DFT results

Crystal; Symmetry; Theory; Cr root mean square displacement (1D RMSD) at 0 K [Å]; V root mean square displacement (1D RMSD) at 0 K [Å]; O root mean square displacement (1D RMSD) at 0 K [Å]
α-MnMoO4-type CrVO4; C2/m; r²SCAN+U; 0.037; 0.036; 0.059